HgZn2NpO6 [P-1] by r2SCAN => field gradient Vzz (Hg) -65.3 ×10²¹ V/m², field gradient's asymmetry (Hg) 0.12, quadrupole coupling size (Hg) 611 MHz, highest NQR line (Hg) 306 MHz
hexagonal CaPtZn [P6$_3$/mmc] by r2SCAN => field gradient Vzz (Pt) 17.4 ×10²¹ V/m², field gradient's asymmetry (Pt) 0.00
monoclinic AuSn$_4$Se$_2$S [P2/m] by r2SCAN+rVV10 => field gradient Vzz (Au) -13.1 ×10²¹ V/m², field gradient's asymmetry (Au) 0.69, quadrupole coupling size (Au) 173 MHz, highest NQR line (Au) 93.2 MHz
Y3Mg3IrPd2 [P-62m] by r2SCAN => field gradient Vzz (Ir) 7.43 ×10²¹ V/m², field gradient's asymmetry (Ir) 0.00, quadrupole coupling size (Ir) 147 MHz, highest NQR line (Ir) 73.3 MHz
LaMgAuGe2 [I-4m2] by r2SCAN => field gradient Vzz (Au) -3.68 ×10²¹ V/m², field gradient's asymmetry (Au) 0.00, quadrupole coupling size (Au) 48.7 MHz, highest NQR line (Au) 24.3 MHz
tetragonal Ca$_2$Rh$_3$IrP$_4$ [P$\bar{4}$m2] by r2SCAN => field gradient Vzz (Ir) -4.63 ×10²¹ V/m², field gradient's asymmetry (Ir) 0.00
hexagonal Ti$_2$Fe$_3$Ir [P6$_3$/mmc] by r2SCAN => field gradient Vzz (Ir) -15.4 ×10²¹ V/m², field gradient's asymmetry (Ir) 0.00, quadrupole coupling size (Ir) 304 MHz, highest NQR line (Ir) 152 MHz
Ta4AuC3 [P63/mmc] by r2SCAN => field gradient Vzz (Au) -38.5 ×10²¹ V/m², field gradient's asymmetry (Au) 0.00, quadrupole coupling size (Au) 509 MHz, highest NQR line (Au) 255 MHz
orthorhombic Y$_6$Ru$_5$Au [Immm] by r2SCAN => field gradient Vzz (Au) 5.92 ×10²¹ V/m², field gradient's asymmetry (Au) 0.02, quadrupole coupling size (Au) 78.4 MHz, highest NQR line (Au) 39.2 MHz
Mg3Rh2Au [P4/mmm] by r2SCAN => field gradient Vzz (Au) -22.4 ×10²¹ V/m², field gradient's asymmetry (Au) 0.00, quadrupole coupling size (Au) 296 MHz, highest NQR line (Au) 148 MHz
tetragonal La$_2$RhAuC [P4/mmm] by r2SCAN => field gradient Vzz (Au) -5.88 ×10²¹ V/m², field gradient's asymmetry (Au) 0.00, quadrupole coupling size (Au) 77.8 MHz, highest NQR line (Au) 38.9 MHz
IrBa3Cl2 [#12] by r2SCAN+rVV10 => field gradient Vzz (Ir) -17.5 ×10²¹ V/m², field gradient's asymmetry (Ir) 0.04, quadrupole coupling size (Ir) 345 MHz, highest NQR line (Ir) 173 MHz
HfNi2Pt [Cmcm] by r2SCAN => field gradient Vzz (Pt) 16.3 ×10²¹ V/m², field gradient's asymmetry (Pt) 0.63
tetragonal Ca$_5$GaSi$_2$ [I4/mcm] by r2SCAN => field gradient Vzz (Ga) -3.60 ×10²¹ V/m², field gradient's asymmetry (Ga) 0.00, quadrupole coupling size (Ga) 14.9 MHz, highest NQR line (Ga) 7.45 MHz
CaMnPtGe2 [I-4m2] by r2SCAN => field gradient Vzz (Pt) -2.65 ×10²¹ V/m², field gradient's asymmetry (Pt) 0.81
triclinic Rb$_2$HgGa$_2$Cl$_6$ [P$\bar{1}$] by r2SCAN+rVV10 => field gradient Vzz (Hg) 7.00 ×10²¹ V/m², field gradient's asymmetry (Hg) 0.83
BaSrPdAu [Amm2] by r2SCAN => field gradient Vzz (Au) 21.5 ×10²¹ V/m², field gradient's asymmetry (Au) 0.26, quadrupole coupling size (Au) 285 MHz, highest NQR line (Au) 144 MHz
monoclinic Ca$_8$AgAu$_2$ [Cm] by r2SCAN => field gradient Vzz (Au) -10.3 ×10²¹ V/m², field gradient's asymmetry (Au) 0.44, quadrupole coupling size (Au) 136 MHz, highest NQR line (Au) 70.3 MHz
Cs2K2HgAs2 [R-3m] by r2SCAN+rVV10 => field gradient Vzz (Hg) -68.7 ×10²¹ V/m², field gradient's asymmetry (Hg) 0.00, quadrupole coupling size (Hg) 643 MHz, highest NQR line (Hg) 322 MHz
rhombohedral Sc$_2$Ir$_3$Ge [R$\bar{3}$m] by r2SCAN => field gradient Vzz (Ir) -24.0 ×10²¹ V/m², field gradient's asymmetry (Ir) 0.99
orthorhombic Cs$_2$AgHgCl$_5$ [Cmc2$_1$] by r2SCAN+rVV10 => field gradient Vzz (Hg) -21.0 ×10²¹ V/m², field gradient's asymmetry (Hg) 0.66, quadrupole coupling size (Hg) 196 MHz, highest NQR line (Hg) 105 MHz
tetragonal BaSr$_2$RhIn [P4/mmm] by r2SCAN => field gradient Vzz (Ba) 1.79 ×10²¹ V/m², field gradient's asymmetry (Ba) 0.00, quadrupole coupling size (Ba) 10.2 MHz, highest NQR line (Ba) 5.10 MHz
SrLaAuTe3 [Cmcm] by r2SCAN+rVV10 => field gradient Vzz (Au) -6.81 ×10²¹ V/m², field gradient's asymmetry (Au) 0.88, quadrupole coupling size (Au) 90.1 MHz, highest NQR line (Au) 50.5 MHz
hexagonal Nb$_4$AuC$_2$Se [P$\bar{6}$m2] by r2SCAN => field gradient Vzz (Au) -34.9 ×10²¹ V/m², field gradient's asymmetry (Au) 0.00, quadrupole coupling size (Au) 461 MHz, highest NQR line (Au) 231 MHz, field gradient Vzz (C) 0.16 ×10²¹ V/m²